crystal & case & method & remark & result \\
\hline
Si(111), with one H on each top Si atom & etch step (*Si)GeF3 + HF(g) → *SiH + GeF4(g) (HF breaking the last Ge-Si back bond), 1.15 nm² cell & HSE06-D3(BJ)//r2SCAN+rVV10 with a ωB97M-V cluster correction & r2SCAN+rVV10 missed its lab check on barriers; a lower path may exist & activation barrier (from the adsorbed state) 2.34 eV; transition-state energy (relative to the separated reactants) 2.04 eV; reverse barrier (from the adsorbed products) 1.85 eV \\
hydroxylated α-cristobalite SiO$_2$(101) with 4.9 single silanols per nm² & reaction O-AlMe(OiPr)* + NH3 → O-Al(NH2)(OiPr)* + CH4 (co-reactant's ligand exchange; following O-H* + AlMe2(OiPr) → O-AlMe(OiPr)* + CH4; the grafted Al is bonded to one O and one OH of the surface), 1.63 nm² cell & ωB97M-V//r2SCAN+rVV10 with a CCSD(T) cluster correction & r2SCAN+rVV10 missed its lab check on barriers & activation barrier (from the adsorbed state) 1.82 eV; transition-state energy (relative to the separated reactants) 1.01 eV; reverse barrier (from the adsorbed products) 1.86 eV \\
OH-covered m-HfO$_2$($\bar{1}$11) (terminal hydroxyls: 2.3 nm⁻², bridging hydroxyls: 2.3 nm⁻²) & reaction Hf(NMe2)4 → Hf(NMe2)3* + NMe2* (with further changes of bonds; Hf(NMe2)4 = tetrakis(dimethylamido)hafnium), 1.31 nm² cell & rev-vdW-DF2//r2SCAN+rVV10 & r2SCAN+rVV10 missed its lab check on barriers & activation barrier (from the adsorbed state) 0.73 eV; transition-state energy (relative to the separated reactants) -1.67 eV \\
hydrogen-terminated Si(001)-2×1 surface & reaction SiH2(g) + H* → SiH3* (insertion in a surface bond) at a surface Ge atom next to Ge, 2.36 nm² cell & r2SCAN+rVV10 & not checked against measurements; no saddle was found & activation barrier (from the start of the path) 0.00 eV \\
Ru (0001), bare & reaction C5H9O2* → C5H9O* + O* at a full inhibitor layer of pivalic acid (bound by tBuCOOH → C5H9O2* + ½ H2; 3.8 per nm²), 1.57 nm² cell & optB88-vdW//r2SCAN+rVV10 & r2SCAN+rVV10 missed its lab check on layers' densities and losses & activation barrier 0.96 eV \\
Ge(111), with one H on each top Ge atom & reaction Ge-H* + HfCl4 → Ge-HfCl3* + HCl (ligand exchange on a hydrogen-ended surface), 1.25 nm² cell & rev-vdW-DF2//r2SCAN+rVV10 & not checked against measurements & activation barrier (from the adsorbed state) 1.68 eV; transition-state energy (relative to the separated reactants) 1.31 eV; reverse barrier (from the adsorbed products) 0.36 eV; overall barrier (largest rise from any state to a later one, desorption included) 1.68 eV \\
a-Si$_3$N$_4$ with 4.3 NH$_2$/nm² and 4.3 NH/nm² & reaction N-H* + Si(nPr)(OMe)3 → N-Si(nPr)(OMe)2* + MeOH (Si(nPr)(OMe)3 = trimethoxy(propyl)silane), 1.16 nm² cell & HSE06-D3(BJ)//r2SCAN+rVV10 & r2SCAN+rVV10 missed its lab check on barriers; its edge-sharing tetrahedra may be unusually reactive; one patch of a glass that a learned potential made; the slab has a lower form & activation barrier (from the adsorbed state) 1.37 eV; transition-state energy (relative to the separated reactants) 0.40 eV \\
amorphous Al2O3 with 7.2 OH per nm² & reaction CF3COOH → O2CCF3* + H*, 1.11 nm² cell & r2SCAN+rVV10 & this method missed its lab check on barriers; one patch of a glass that a learned potential made; other bonds change too; the slab has a lower form & activation barrier (from the adsorbed state) 0.07 eV; transition-state energy (relative to the separated reactants) -1.34 eV \\
AlN(10$\bar{1}$0) surface with every top-layer Al capped by one NH$_2$ and every top-layer N capped by one H & reaction N-H* + SiMe3(NMe2) → N-SiMe3* + HNMe2 (first ligand exchange), 0.93 nm² cell & ωB97M-V//r2SCAN+rVV10 & r2SCAN+rVV10 missed its lab check on barriers & activation barrier (from the adsorbed state) 1.98 eV; transition-state energy (relative to the separated reactants) 1.35 eV; reverse barrier (from the adsorbed products) 2.06 eV; overall barrier (largest rise from any state to a later one, desorption included) 1.98 eV \\